Computed values

| compound | space group | system | theory | result | measured |
|---|---|---|---|---|---|
| wurtz-stannite Li$_2$CdGeO$_4$ | - | - | DFT-r2SCAN | density 4.68 g/cm³; energy above competing phases -17 meV/atom; cohesive energy 4.35 eV/atom | - |
| Sr$_7$W$_4$O$_{19}$ | C2/m | - | DFT-r2SCAN | density 6.91 g/cm³; energy above competing phases -8 meV/atom; cohesive energy 6.22 eV/atom | - |
| Co$_8$NbRh$_{15}$S$_{32}$ | Cm | - | DFT-r2SCAN | density 5.50 g/cm³; energy above competing phases 8 meV/atom; cohesive energy 4.57 eV/atom | - |
| Sr$_3$Ge$_2$O$_7$ | I4/mmm | - | r2SCAN+rVV10 | density 5.98 g/cm³; energy above competing phases 46 meV/atom; cohesive energy 5.49 eV/atom | - |
| Mg3Ag2Hg | P-3m1 | - | r2SCAN+rVV10 | density 7.32 g/cm³; energy above competing phases 0 meV/atom; cohesive energy 2.30 eV/atom; states at Fermi level 0.26 per eV per atom | - |
| Sr$_7$Mg$_{16}$VO$_{24}$ | P1 | - | PBE0 | density 4.11 g/cm³; energy above competing phases 116 meV/atom | - |
| CeTc$_4$P$_2$ | Cmmm | - | DFT-r2SCAN | density 8.87 g/cm³; energy above competing phases -67 meV/atom; cohesive energy 5.91 eV/atom; states at Fermi level 0.78 per eV per atom | - |
| Hf12Sn3NbO32 | P1 | - | DFT-r2SCAN | density 8.82 g/cm³; energy above competing phases 53 meV/atom; cohesive energy 7.16 eV/atom | - |
| Li$_2$Ni$_{12}$P$_7$ | P$\bar{6}$ | - | DFT-r2SCAN | density 6.39 g/cm³; energy above competing phases -16 meV/atom; cohesive energy 4.55 eV/atom; states at Fermi level 0.52 per eV per atom | - |
| Zr$_{12}$Al$_8$N$_3$ | R32 | - | DFT-r2SCAN | density 5.55 g/cm³; energy above competing phases 87 meV/atom; cohesive energy 5.67 eV/atom; states at Fermi level 0.60 per eV per atom | - |
| Cu$_3$ScSe$_3$ | R$\bar{3}$ | - | r2SCAN+rVV10 | density 6.17 g/cm³; energy above competing phases 23 meV/atom; cohesive energy 4.31 eV/atom | Cu3ScSe3 (trigonal, P-3): density = 6.5 g/cm³ (X-ray) |
| Mn$_3$WO$_6$ | R3 | - | r2SCAN+U | density 6.41 g/cm³; energy above competing phases 9 meV/atom | - |
| Bi$_6$TiO$_8$(PO$_4$)$_2$ | C2 | - | r2SCAN+rVV10 | density 7.98 g/cm³; energy above competing phases -17 meV/atom; cohesive energy 4.93 eV/atom | - |
| Ag$_8$Al$_7$SnTe$_{16}$ | I$\bar{4}$ | - | HSEsol | density 5.49 g/cm³; energy above competing phases 25 meV/atom | - |
| Na$_2$ZrTeO$_6$ | R$\bar{3}$ | - | DFT-r2SCAN | density 4.99 g/cm³; energy above competing phases -29 meV/atom; cohesive energy 4.96 eV/atom | - |
| alpha-quartz silicon(IV) oxide | P3$_1$21 | spin polarization neglected | DFT-r2SCAN | density 2.63 g/cm³; cohesive energy 6.47 eV/atom | SiO2 (quartz, P3121): cohesive energy = 434 kcal/mol, or 6.27 eV per atom; SiO2 (β-quartz (low-temperature form, trigonal), P3121): density = 2.65 g/cm³ (293 K) |
| Ba$_3$La$_8$BiF$_{32}$ | P1 | - | PBE0 | density 5.96 g/cm³; energy above competing phases 55 meV/atom | - |
| ScAg$_3$Zn$_8$ | P3m1 | - | DFT (LDA) | density 8.54 g/cm³; energy above competing phases 34 meV/atom; states at Fermi level 0.38 per eV per atom | - |
| W2Fe3Si | P63/mmc | - | DFT-r2SCAN | density 12.33 g/cm³; energy above competing phases -8 meV/atom; cohesive energy 5.92 eV/atom; states at Fermi level 0.51 per eV per atom | - |
| MgCdZn$_2$Te$_4$ | I$\bar{4}$ | - | DFT-r2SCAN | density 5.14 g/cm³; energy above competing phases 10 meV/atom; cohesive energy 2.53 eV/atom | - |
| Sc2CdO | R-3m | - | DFT-r2SCAN | density 5.46 g/cm³; energy above competing phases 119 meV/atom; cohesive energy 4.67 eV/atom; states at Fermi level 0.58 per eV per atom | - |
| Li$_{24}$Nb$_7$WO$_{28}$ | P1 | - | DFT-r2SCAN | density 4.09 g/cm³; energy above competing phases 101 meV/atom; cohesive energy 5.24 eV/atom | - |
| pyrochlore yttrium dititanate | - | - | SCAN | density 5.00 g/cm³ | density = 5030 kg/m³ |
| Pd$_{14}$Ru$_2$NTe$_{16}$ | Amm2 | spin polarization neglected | DFT-r2SCAN | density 8.82 g/cm³; cohesive energy 3.61 eV/atom; states at Fermi level 0.50 per eV per atom | - |
| Sc2Rh3In | P-3m1 | - | DFT-r2SCAN | density 8.67 g/cm³; cohesive energy 5.43 eV/atom; states at Fermi level 0.213 per eV per atom | - |
| YCoGe | Pnma | - | DFT-r2SCAN | density 6.83 g/cm³; energy above competing phases 26 meV/atom; cohesive energy 4.87 eV/atom; states at Fermi level 0.46 per eV per atom | - |
| Er2UCo2 | C2/m | - | DFT-r2SCAN | density 11.69 g/cm³; energy above competing phases -8 meV/atom; states at Fermi level 0.74 per eV per atom | - |
| defect chalcopyrite ZnGa2Te4 | I-4 | - | r2SCAN+rVV10 | density 5.64 g/cm³; energy above competing phases -17 meV/atom; cohesive energy 2.98 eV/atom | density = 5.67 g/cm³ (defect chalcopyrite, structure type marked uncertain) |
| HfNbB$_2$ | Amm2 | - | DFT (LDA) | density 10.43 g/cm³; energy above competing phases 28 meV/atom; states at Fermi level 0.34 per eV per atom | - |
| HfVAs | I4/mmm | - | DFT-r2SCAN | density 10.33 g/cm³; energy above competing phases 11 meV/atom; cohesive energy 5.53 eV/atom; states at Fermi level 0.48 per eV per atom | - |
| TaGa | Cmcm | - | DFT-r2SCAN | density 12.87 g/cm³; energy above competing phases 52 meV/atom; cohesive energy 5.67 eV/atom; states at Fermi level 0.21 per eV per atom | - |
| Ni4GeB | P21/m | - | DFT-r2SCAN | density 8.52 g/cm³; energy above competing phases 64 meV/atom; cohesive energy 5.00 eV/atom; states at Fermi level 0.53 per eV per atom | - |